Simulation summary

- C12H10Br2N2Zn in P-1: r²SCAN+rVV10 energy above hull 202 meV/atom, cohesive energy 4.93 eV/atom, density 2.14 g/cm³
- Ag$_{5}$AuCa$_{6}$ in Cmmm, orthorhombic: DFT (r2SCAN) volume 24.7 Å³ per atom
- GeLaOPt in P4/nmm, tetragonal: DFT (r2SCAN) reflectance (450 nm) 37 %, reflectance (550 nm) 35 %, reflectance (633 nm) 29 %, reflectance (650 nm) 29 %
- SY$_{2}$ in P-3m1, trigonal: r²SCAN+rVV10 absorption of a small sphere in water (400 to 700 nm) 31 μm²/μm³, absorption of a small sphere in water (700 to 1350 nm) 6.8 μm²/μm³
- AlNpO$_{6}$Rh in P4$_{2}$nm, tetragonal: hybrid DFT (HSE06) theoretical least direct gap 2.31 eV
- BaCa$_{2}$O$_{8}$V$_{2}$ in R-3m, rhombohedral: hybrid DFT (HSE06) theoretical least direct gap 5.33 eV, theoretical band gap with spin-orbit coupling 5.10 eV
- OSeSrZn in P2$_{1}$2$_{1}$2$_{1}$, orthorhombic: DFT (r2SCAN) field gradient Vzz (Sr) -7.83 ×10²¹ V/m², field gradient's asymmetry (Sr) 0.18, quadrupole coupling size (Sr) 57.7 MHz, highest NQR line (Sr) 9.60 MHz, field gradient Vzz (Zn) -4.95 ×10²¹ V/m², field gradient's asymmetry (Zn) 0.48
- BeLaN$_{3}$Th in P2$_{1}$/m, monoclinic: DFT (r2SCAN) distance to the next valence band 0.00 eV
- Au$_{4}$BiCa$_{5}$ in P4/mmm, tetragonal: DFT (r2SCAN) reflectance (450 nm) 41 %, reflectance (550 nm) 64 %, reflectance (633 nm) 73 %, reflectance (650 nm) 73 %
- SrZnSn in P63/mmc: DFT (r2SCAN) (remark: metallic, and in good metals electrons carry most of the heat) electronic thermal conductivity by Wiedemann Franz at 300 K (PBEsol + spin-orbit coupling) 10 W/(m K), bulk over shear modulus 1.27, longitudinal sound speed 4.09 km/s, transverse sound speed 2.53 km/s, mean sound speed 2.79 km/s, Debye temperature 273 K, minimum lattice thermal conductivity 0.55 W/(m K)
- Bi$_{3}$In$_{7}$ in Cmmm, orthorhombic: r²SCAN+rVV10 width of hyperbolic range 0.00 eV, mean interband ε2 from 800 to 2500 nm 86
- GeLaRbSe$_{4}$ in P2$_{1}$, monoclinic: r²SCAN+rVV10 volume 30.6 Å³ per atom
- Ga$_{3}$La$_{2}$ in Cmce, orthorhombic: DFT (r2SCAN) states at the Fermi level per eV per atom of its element (La 5d) 0.72, states at the Fermi level per eV per atom of its element (La 4f) 0.081, states at the Fermi level per eV per atom of its element (Ga 4s) 0.036, states at the Fermi level per eV per atom of its element (Ga 4p) 0.32
- Zr3Ni6Ga2 in Im-3m: DFT (r2SCAN) electrons per atom (filled shells, Zr 4d) 3.1, band centre from the Fermi level (filled shells, Zr 4d) -2.31 eV, electrons per atom (filled shells, Ni 3d) 8.8, band centre from the Fermi level (filled shells, Ni 3d) -2.29 eV, electrons per atom (filled shells, Ga 4s) 1.2, band centre from the Fermi level (filled shells, Ga 4s) -7.56 eV
- Br$_{2}$O$_{3}$Rb$_{8}$ in P6$_{3}$mc, hexagonal: r²SCAN+rVV10 energy above hull 86 meV/atom, cohesive energy 2.71 eV/atom, density 3.03 g/cm³
- Al$_{8}$Ir$_{2}$Zn in C2/m, monoclinic: DFT (r2SCAN) shear modulus 72.7 GPa, Young's modulus 185 GPa, Poisson ratio 0.27, density 6.55 g/cm³, hydrostatic bulk modulus 133 GPa, universal anisotropy index 0.23